Calculated properties

With DFT (r2SCAN), we obtain for beta-barium fluorozirconate a density of 4.74 g/cm³, an energy above competing phases of 9 meV/atom and a cohesive energy of 5.79 eV/atom. With DFT (r2SCAN), we obtain for AuSi2P3 (Cc, monoclinic) a density of 5.02 g/cm³, an energy above competing phases of 23 meV/atom and a cohesive energy of 3.99 eV/atom. With r²SCAN+rVV10, we obtain for ATH (Al(OH)3) (P1, triclinic) a density of 2.52 g/cm³, an energy above competing phases of 17 meV/atom and a cohesive energy of 4.67 eV/atom. As measured, Al(OH)3 (P1) has a density of 2.42 g/cm³ (nordstrandite). As measured, Al(OH)3 (P21/c) has a cohesive energy of 716.42 kcal/mol, or 4.4381 eV per atom (enthalpy of atomisation at 298.15 K). Calculations on beta-tantalum hemihydride with DFT (r2SCAN) yield a density of 15.58 g/cm³, a cohesive energy of 6.27 eV/atom and a states at Fermi level of 0.48 per eV per atom. With vdW-DF-cx, we obtain for lead zirconate titanate 50/50 (Pb2ZrTiO6) (R3m, rhombohedral) a density of 8.08 g/cm³ and an energy above competing phases of 16 meV/atom. With DFT (r2SCAN), we obtain for RhSbO4 (I41md) a density of 7.15 g/cm³, an energy above competing phases of -43 meV/atom and a cohesive energy of 4.53 eV/atom. Calculations on CoFeCl6 (Fdd2, orthorhombic) with r²SCAN+U+rVV10 yield a density of 2.99 g/cm³. With DFT (PBE), we obtain for Co2CrSi (I4/mmm, tetragonal) a density of 7.45 g/cm³, a cohesive energy of 4.99 eV/atom and a states at Fermi level of 0.45 per eV per atom. Calculations on Li2PbOs2O7 (I4/mmm, tetragonal) with DFT (r2SCAN) yield a density of 8.80 g/cm³, an energy above competing phases of 68 meV/atom and a cohesive energy of 4.92 eV/atom. With DFT (r2SCAN), we obtain for MgCuAs (P4mm, tetragonal) a density of 5.22 g/cm³, an energy above competing phases of 107 meV/atom, a cohesive energy of 3.17 eV/atom and a states at Fermi level of 0.38 per eV per atom. Calculations on RbGd2F7 (R-3m) with DFT (PBE) yield a density of 5.11 g/cm³, an energy above competing phases of 34 meV/atom and a cohesive energy of 5.42 eV/atom. Calculations on MnVSe2 (Pnnm) with DFT (r2SCAN) yield a density of 5.71 g/cm³ and a cohesive energy of 4.22 eV/atom. Calculations on Sc2CuSi2 (C2/m) with DFT (r2SCAN) yield a density of 4.21 g/cm³, an energy above competing phases of 21 meV/atom, a cohesive energy of 5.00 eV/atom and a states at Fermi level of 0.55 per eV per atom. With r²SCAN+U, we obtain for γ-Fe2WO6 a density of 6.82 g/cm³ and an energy above competing phases of 10 meV/atom. Calculations on Li2ScTl (P4/nmm, tetragonal) with DFT (r2SCAN) yield a density of 5.41 g/cm³, an energy above competing phases of 19 meV/atom, a cohesive energy of 2.58 eV/atom and a states at Fermi level of 0.36 per eV per atom. Calculations on NaCaBi (Pnma, orthorhombic) with DFT (PBE) yield a density of 4.82 g/cm³ and a cohesive energy of 2.52 eV/atom.